Calculated properties

When monoclinic Fe3Al3O6(BO3)2 (P2_1/m) is calculated with r²SCAN, the volume per atom is 9.7 Å3/atom.
We ran HSE on brownmillerite Sr2MnAlO5 and found that its HSE06 band gap reduction on ferromagnetic spin alignment is 1.94 eV and its HSE06 band gap in the ferromagnetic state is 0.93 eV.